Computed values

| formula | symmetry | theory | mean distance from the Na site to its 4 nearest neighbours [Å] |
|---|---|---|---|
| Na₄SiCO₆ | C2 | DFT-PBE | 2.422 |